La₃TcO₇ (space group Cmcm) by r²SCAN => number of electrons in occupied 2p states per O atom 4.8, occupied O 2p band centre relative to the VBM -3.13 eV
Bi₆PuO₁₂ (space group P-1) by r²SCAN+U => number of electrons in occupied 6s states per Bi atom 1.7, occupied Bi 6s band centre relative to the VBM -8.15 eV, number of electrons in occupied 6p states per Bi atom 1.3, occupied Bi 6p band centre relative to the VBM -3.53 eV, number of electrons in occupied 6d states per Pu atom 1.6, occupied Pu 6d band centre relative to the VBM -3.81 eV